First-principles data

aqueous [Pb(C2H4NO2)2], seesaw, singlet, ligand bound by 2 amine N and 2 carboxyl O; ligand, in any protonation state: glycinate by B3LYP-D4/C-PCM with 12 explicit outer waters → mean bond length from Pb to the ligand's carboxyl O 2.436 Å, mean bond length from Pb to the ligand's amine N 2.556 Å, number of hydrogen bonds donated to the outer waters 2, number of hydrogen bonds accepted from the outer waters 5